Computed values

Within DFT-PBEsol, WIn2O6 [C2/m] (lattice parameters set to Bi2WO6 values) (remark: doubtful) is found to have a hole mass (harmonic mean over directions) of 2.814 m_e.
CsCl-type strontium sulfide (under 3 GPa) was studied in rSCAN, where its hole mass (harmonic mean over directions) equals 0.427 m_e.
IrBiS [P213] (-2.4% uniaxial strain along [001]) was studied in DFT-r2SCAN (remark: doubtful), where its hole mass (harmonic mean over directions) equals 0.415 m_e.
C2As2F12N2Te4 [P21/c] was studied in BEEF-vdW (remark: doubtful), where its hole mass (harmonic mean over directions) equals 6.067 m_e.
beta-lithium orthotantalate was studied in DFT-r2SCAN (remark: doubtful), where its hole mass (harmonic mean over directions) equals 1.870 m_e.
Within rVV10, C2H8FN4O4P [Cc] (remark: doubtful: the cell isn't fully relaxed) is found to have a hole mass (harmonic mean over directions) of 8.985 m_e.
Within MVS, Au2TlPO4 [I-42m] is found to have a hole mass (harmonic mean over directions) of 1.123 m_e and a median energy of the optical transitions of 6.029 eV.
AgK5O2Te [P4/mmm] was studied in AK13 (remark: doubtful), where its hole mass (harmonic mean over directions) equals 3.544 m_e.
InAl3BAs5 [Cm] was studied in vdW-DF, where its hole mass (harmonic mean over directions) equals 0.206 m_e.
alpha-PbO2-type germanium dioxide [Pbcn] was studied in DFT (LDA) (remark: doubtful), where its hole mass (harmonic mean over directions) equals 0.846 m_e.
Within TASK, Al4CdSb4Se [R3m] (under uniaxial strain of -2.4% in the [11-20] direction) is found to have a hole mass (harmonic mean over directions) of 0.269 m_e.
CdNa2GeO4 [I-4] was studied in DFT (LDA), where its hole mass (harmonic mean over directions) equals 2.774 m_e.